First-principles data

Calculations on aqueous [InI2(H2O)4]⁺ (octahedral, singlet) with B3LYP-D4/C-PCM with 12 explicit outer waters yield an average bond distance r(In–I) of 2.844 angstrom, an average indium–water bond length of 2.258 angstrom, a no. of H-bonds donated to outer H₂O of 8 and a number of solute–outer water hydrogen bonds with the solute as acceptor of 2.